Calculations on Sn4S5 [I4/m, No. 87] with DFT (r2SCAN) yield a DOS near EF (about ±0.2 eV) of 0.392 states/eV per atom.
Calculations on Rh2ZnGa [P4/mmm] with DFT (r2SCAN) yield a DOS near EF (about ±0.2 eV) of 0.264 states/eV per atom and a Fermi-surface average of vF of 7.500 10⁵ m/s.